First-principles data

Compound, System, Method, Remark, Result
gaseous Fe(C6H6)(C4H6), name: (benzene)(butadiene)iron, G0W0@ωB97X-D3(BJ)//ωB97X-D3(BJ), not checked against measurements, "binding energy of occupied level 19 (counted from the highest, with levels of like energy grouped) 20.1 eV; binding energy of occupied level 20 (counted from the highest, with levels of like energy grouped) 21.9 eV; binding energy of occupied level 21 (counted from the highest, with levels of like energy grouped) 24.1 eV; binding energy of occupied level 22 (counted from the highest, with levels of like energy grouped) 24.9 eV; binding energy of occupied level 23 (counted from the highest, with levels of like energy grouped) 27.1 eV"
gaseous InMe(NEtMe), name: (ethylmethylamido)(methyl)indium, G0W0@ωB97X-D3(BJ)//ωB97X-D3(BJ), not checked against measurements, "binding energy of occupied level 19 (counted from the highest, with levels of like energy grouped) 23.9 eV; binding energy of occupied level 20 (counted from the highest, with levels of like energy grouped) 24.0 eV; binding energy of occupied level 21 (counted from the highest, with levels of like energy grouped) 24.0 eV; binding energy of occupied level 22 (counted from the highest, with levels of like energy grouped) 26.9 eV"
gaseous Ru(EtCp)(CO), name: carbonyl(ethylcyclopentadienyl)ruthenium, G0W0@ωB97X-D3(BJ)//ωB97X-D3(BJ), not checked against measurements, "binding energy of occupied level 19 (counted from the highest, with levels of like energy grouped) 17.9 eV; binding energy of occupied level 20 (counted from the highest, with levels of like energy grouped) 18.0 eV; binding energy of occupied level 21 (counted from the highest, with levels of like energy grouped) 18.2 eV; binding energy of occupied level 22 (counted from the highest, with levels of like energy grouped) 20.5 eV; binding energy of occupied level 23 (counted from the highest, with levels of like energy grouped) 22.5 eV; binding energy of occupied level 24 (counted from the highest, with levels of like energy grouped) 24.7 eV"
gaseous Ge(OH)(dmamp), name: (1-dimethylamino-2-methyl-2-propoxo)(hydroxo)germanium, G0W0@ωB97X-D3(BJ)//ωB97X-D3(BJ), -, "binding energy of occupied level 19 (counted from the highest, with levels of like energy grouped) 18.3 eV"